Calculations on orthorhombic Ba3ZrTi2O9 in Amm2 (under biaxial strain of +1% in the (001) plane) with PBEsol yield a cell length a of 4.103 Å, a cell length b of 5.764 Å, a lattice parameter c of 17.01 Å, a theoretical density of 6.131 g/cc, an avg. NN distance rNN of 2.146 Å and a shortest Ti–neighbor distance in the first coordination shell of 1.930 Å.